First-principles data

LaPt2Al4Si in P4/nmm, No. 129
functional: DFT-r2SCAN
reflectance (450 nm): 45 %
reflectance (550 nm): 46 %
reflectance (633 nm): 45 %
reflectance (650 nm): 46 %

Sc2Zr2O7 in C2/m, No. 12
functional: DFT-r2SCAN
computed least direct gap: 4.89 eV

Ba6Bi2Al12O27 in R3, No. 146
functional: DFT-r2SCAN
elastic constant (C11): 150 GPa
elastic constant (C12): 56.8 GPa
elastic constant (C13): 58.3 GPa
elastic constant (C33): 143 GPa
elastic constant (C44): 47.5 GPa
elastic constant (C14): 3.8 GPa

SI2O6 in C2/c, No. 15
functional: DFT-r2SCAN
r2SCAN gap without the coupling: 2.23 eV

Ti4GeSbN2 in P-6m2, No. 187
functional: DFT-r2SCAN
energy of formation: -1.19 eV per atom

H2S in Pbcm, No. 57
functional: r2SCAN+rVV10
gap slope with pressure: -312 meV/GPa
computed gap slope with log volume: 2.60 eV
computed least direct gap slope with log volume: 2.98 eV
hydrostatic bulk modulus: 8.3 GPa

LiCo(SO4)F in P-1
functional: r2SCAN+U
electrons per atom (filled shells, F 2p): 5.8
band centre from the valence band top (filled shells, F 2p): -3.93 eV

C16H13ClN2O3 in Cc, No. 9
functional: r2SCAN+rVV10
electrons per atom (filled shells, N 2p): 3.3
band centre from the valence band top (filled shells, N 2p): -5.04 eV
electrons per atom (filled shells, Cl 3p): 5.1
band centre from the valence band top (filled shells, Cl 3p): -3.43 eV

Ca2Pt4CuSb3 in P-4m2, No. 115
functional: DFT-r2SCAN
width of hyperbolic range: 0.00 eV
mean interband ε2 from 800 to 2500 nm: 24

MgRhAg2 in P4/mmm
functional: DFT-r2SCAN
volume: 16.1 Å³ per atom

HfCd2In in P4/mmm, No. 123
functional: DFT-r2SCAN
mean Bader basin volume (Hf): 17.3 Å³
mean Bader basin volume (Cd): 21.4 Å³
mean Bader basin volume (In): 23.4 Å³

Cs2CaCe2Se6 in C2/m, No. 12
functional: r2SCAN+rVV10
distance to the next valence band: 0.00 eV